formula & space group & theory & atomic volume [Å³ per atom] \\
\hline
Sc$_{3}$InAlN$_{5}$ & I4mm & DFT-PBEsol & 11.0 \\